Simulation summary

The reaction Si3H8(g) → Si2H5* + SiH3* (dissociative adsorption) at the two atoms of one dimer (bare Si and bare Si) on Si(001)-(2×1):H surface, apart from the reacting sites (2.36 nm² simulation cell) was studied in transition-state theory on HSE06-D3(BJ)//r²SCAN+rVV10 (remark: r2SCAN+rVV10 missed its lab check on barriers; a lower path may exist), where its log10 of the reaction rate per free site in s⁻¹ from the gas at 1 Torr and 400 °C equals 1.7, its log10 of the reaction rate per free site in s⁻¹ from the gas at 1 Torr and 600 °C equals 1.5, its log10 of the reaction rate per free site in s⁻¹ from the gas at 1 Torr and 800 °C equals 1.5, its log10 of the reaction rate per free site in s⁻¹ from the gas at 1 Torr and 1000 °C equals 1.4, its log10 of the rate constant in s⁻¹ from the adsorbed state at 400 °C equals 8.0 and its log10 of the rate constant in s⁻¹ from the adsorbed state at 600 °C equals 9.2.

The reaction O-SiH2(NEt2)* + NH2 → O-SiH2(NEtCHMe)* + NH3 (hydrogen abstraction by a radical; following O-H* + SiH2(NEt2)2 → O-SiH2(NEt2)* + HNEt2; the grafted Si is bonded to one O of the surface) on α-cristobalite SiO₂(101) surface with 4.9 single silanol groups/nm² (computational cell spanning 1.63 nm^2) was studied in transition-state theory on HSE06-D3(BJ)//r²SCAN+rVV10 with a CCSD(T) cluster correction (remark: not checked against measurements; depends by tenths of an eV on whether the radical is hydrogen-bonded; depends on whether the radical takes a hydrogen bond), where its log10 of the reaction rate per free site (s⁻¹) from the gas phase at 1 Torr and 100 °C equals 0.0, its log10 of the reaction rate per free site (s⁻¹) from the gas phase at 1 Torr and 200 °C equals 0.8, its log10 of the reaction rate per free site (s⁻¹) from the gas phase at 1 Torr and 300 °C equals 1.3 and its log10 of the reaction rate per free site (s⁻¹) from the gas phase at 1 Torr and 400 °C equals 1.7.